Calculations on VCoRuSi in F-43m with r²SCAN yield a nearest-neighbour bond length d(Co–Si) of 2.51 Å, a nearest-neighbour bond length d(V–Co) of 2.51 Å and a nearest-neighbour bond length d(V–Ru) of 2.51 Å.
With r2SCAN+U, we obtain for IrFeCu₂O₄ in P3̄m1, #164 a nearest-neighbour bond length d(Cu–O) of 1.82 Å, a nearest-neighbour bond length d(Ir–O) of 2.05 Å and a nearest-neighbour bond length d(Fe–O) of 2.06 Å.
With r²SCAN, we obtain for Co4Ga3Ge in R3 a nearest-neighbour bond length d(Co–Ge) of 2.33 Å and a nearest-neighbour bond length d(Co–Ga) of 2.38 Å.
Calculations on In₃Co in P4₂/mnm, #136 with r²SCAN yield a nearest-neighbour bond length d(Co–In) of 2.58 Å.
Calculations on Ru₁₈Co₂Ti₉B₈ in P4/mbm, #127 with r²SCAN yield a nearest-neighbour bond length d(Ru–B) of 2.15 Å, a distance between nearest cobalt atoms of 2.34 Å, a nearest-neighbour bond length d(Ti–Ru) of 2.54 Å and a nearest-neighbour bond length d(Ti–B) of 2.63 Å.
With r2SCAN+U+rVV10, we obtain for MnAgNa₂Br₅ in Cmc2₁, #36 a nearest-neighbour bond length d(Mn–Br) of 2.56 Å, a nearest-neighbour bond length d(Ag–Br) of 2.65 Å and a nearest-neighbour bond length d(Na–Br) of 2.95 Å.
Calculations on LiRbGe in C2/m, #12 with r2SCAN+rVV10 yield a distance between nearest germanium atoms of 2.33 Å, a distance between nearest lithium atoms of 2.67 Å and a nearest-neighbour bond length d(Rb–Ge) of 3.53 Å.
Calculations on Ga₄La in I4/mmm, #139 with r²SCAN yield a distance between nearest gallium atoms of 2.47 Å and a nearest-neighbour bond length d(La–Ga) of 3.37 Å.